Crystal, Symmetry, System, Theory, Remark, Refractive index, Birefringence, expt.
CdCl2-type nickel chloride, -, -, BLYP, "it relaxed far from the starting structure; of the electrons alone, at long wavelengths", 1.71, 0.600, -
X2-yttrium orthosilicate, C2/c, -, HSEsol, "of the electrons alone, at long wavelengths", 1.79, 0.0231, "refractive index 1.8 (monoclinic C, single crystal)"
calcium metatantalate, Pnma, -, DFT (PBE), "of the electrons alone, at long wavelengths", 2.21, 0.210, -
MgTe2O5, Pbcn, on the r2SCAN+rVV10 structure, DFT (r2SCAN), "of the electrons alone, at long wavelengths", 2.06, 0.146, -
zinc blende beryllium telluride, -, single point on the r2SCAN geometry, "r2SCAN with independent particles and G0W0's gap, at long wavelengths", -, 2.49, 0.000, refractive index 2.65 (at 589 nm)
antifluorite Mg2Ge, Fm-3m, -, hybrid DFT (HSE06), "of the electrons alone, at long wavelengths", 3.68, 0.000, refractive index 3.73
wurtzite CdS, P63mc, -, revPBE, "of the electrons alone, at long wavelengths", 2.44, 0.0150, "refractive index 2.529 (wurtzite), size of the birefringence 0.023 (cadmium yellow pigment)"
livingstonite HgS8Sb4, -, -, RPBE, "it relaxed far from the starting structure; of the electrons alone, at long wavelengths", 2.00, 0.601, -
rock salt potassium chloride, -, -, HSE06+D3, "of the electrons alone, at long wavelengths", 1.50, 0.000, refractive index 1.49 (at 1064 nm)
Bi12GeO20, I23, on the r2SCAN structure, "r2SCAN with independent particles and r2SCAN's gap, at 589 nm", -, 2.56, 0.000, "refractive index 2.55 (body-centred cubic, at 510 nm, 298 K)"
CoGa2O4, Imma, on the r2SCAN+U structure, PBEsol+U, "on the structure from r²SCAN+U, of the electrons alone, at long wavelengths", 2.16, 0.0299, "CoGa2O4 (spinel, Fd-3m): refractive index 1.999 (single crystal, at 600 nm, ellipsometry)"
alpha-Bi2O5Se, -, -, B3LYP, "of the electrons alone, at long wavelengths", 2.04, 0.132, -
tetragonal spinel lithium zinc niobate, -, -, BLYP, "of the electrons alone, at long wavelengths", 2.11, 0.0660, -
zinc-blende GaP, F-43m, -, DFT (r2SCAN), "of the electrons alone, at long wavelengths", 3.06, 0.000, refractive index 3.37 (sphalerite)
silver molybdate, Fd-3m, -, PBE0, "of the electrons alone, at long wavelengths", 2.02, 0.000, -
NdAlO3, R-3c, -, DFT (r2SCAN), "of the electrons alone, at long wavelengths", 2.06, 0.0278, -